DFT results

Li4Sb4Sr3 (space group Immm, #71) (crystal structure from r²SCAN, cell edges a, b, c in order of increasing length) was studied in r2SCAN with spin–orbit coupling + Boltzmann transport with a constant mean free path (remark: the same calculation in r2SCAN missed its lab check; without dispersion, so weakly bound layers or chains may lie too far apart; so anisotropic that a polycrystal's value can lie far from the mean), where its single-band carrier concentration at 295 K from the absolute value of the mean RH equals 0.0542 ×10²² cm⁻³ and its Hall mobility at 295 K divided by the mean free path in nm equals 8.39 cm² V⁻¹ s⁻¹.
Within r2SCAN+rVV10, the 180° domain wall on the (21-30) plane in wurtzite Al0.417Ga0.583N (IDB*-type boundary kinked every 2½ cells, advancing by displacement of its kinks, a single 216-site random arrangement) is found to have a mean Al bond length in the bulk-like region of a domain of 1.892 angstrom, a mean Ga bond length in the bulk-like region of a domain of 1.943 angstrom, a mean bond distance around Al atoms at the domain wall of 1.886 angstrom and a mean bond distance around Ga atoms at the domain wall of 1.936 angstrom.
Within r2SCAN meta-GGA, interstitial H next to interstitial O in monoclinic ZrO2 (space group P21/c) (charge +1, at a 3-fold site of O, C1 symmetry, local vibrational mode: the highest of 3, mainly a stretch of O-H) (remark: the neighbours' giving way would lower it by roughly 2%) is found to have a v = 0 → 1 transition wavenumber in this mode's one-dimensional anharmonic potential of 3365 cm-1, a first overtone ν02 (anharmonic) of 6528 cm-1, an anharmonically corrected fundamental band position after H-to-D exchange of 2486 cm-1, an anharmonic H/D frequency ratio of 1.353 and a (ν_anh − ν_harm)/ν_harm of -5.4 %.
SiCl3N(C(CH3)(NCH3))(CH3) at the Si-terminated CoSi2 (111) surface was studied in RPBE//rev-vdW-DF2 (remark: the same calculation in rev-vdW-DF2 missed its lab check; a lower, chelated state may have been missed), where its E_ads (negative if bound) equals 1.33 eV and its formation energy referenced to gas-phase CH4, NH3, SiH4, HCl and H2 equals 4.27 eV.
Within B2GP-PLYP-D3(BJ)//ωB97X-D3(BJ), the gas-phase dissociative ionization e⁻ + TiCl(NH2) → Ti(NH2) + Cl⁺ + 2 e⁻ (remark: not checked against measurements) is found to have a thermodynamic threshold energy at 0 K of 17.99 eV.
Si substituting for N (Si_N) in w-AlN (charge +2, spin 3/2, about C3v symmetry, nucleus: Al with 3 N at 1.84 Å and 1 Si at 2.39 Å, 2.39 Å from the atom with the most spin, mean of 3 alike) was studied in r2SCAN on HSE06 geometries (remark: the isotropic part lacks core polarization), where its ²⁷Al Fermi contact coupling A_iso equals 17.1 MHz and its ²⁷Al dipolar hyperfine coupling b (A∥ = a_iso + 2b) equals 6.47 MHz.
F migration by the interstitial mechanism in TiSi2 (space group Fddd) (with a the shortest axis and c the longest, in the fastest direction, along [100], under 1 bar of F2, as if the solution stayed dilute and no compound formed) was studied in RPBE + harmonic transition-state theory on rescaled r2SCAN geometries and vibrations (remark: not checked against measurements), where its common logarithm of the permeability coefficient in atoms per metre per second at 100 °C equals 9.1, its common logarithm of the permeability coefficient in atoms per metre per second at 400 °C equals 13.0 and its common logarithm of the permeability coefficient in atoms per metre per second at 800 °C equals 15.0.
Within B3LYP-D4/C-PCM with no outer waters, [CrO2(O2)(H2O)] in water (roughly trigonal bipyramidal, singlet, ligand bound by 2 O; ligand, in any protonation state: peroxide) is found to have a highest harmonic vibrational frequency of 3758 cm-1.